Calculated properties

PET-OMat-S (machine-learned potential) gives a (11-20)-oriented WZ AlAs surface (film thickness 8.0 Å) a surface energy of 0.63 J/m².
r2SCAN predicts that the (100) surface of Ga3AsSb2 [I-4m2] (4.2 Å film) has a surface energy of 0.48 J/m².
vdW-DF2 predicts that a (0001)-oriented Co$_2$Ni surface [P-3m1, no. 164] (film thickness 18.0 Å) (remark: doubtful: it includes the strain energy of another functional's geometry) has a surface energy of 1.90 J/m².
PET-OMat-S+D3(BJ) (machine-learned potential) gives the (100) surface of Ga6P3Sb2As [C2] (6.1 Å film) a surface energy of 0.76 J/m².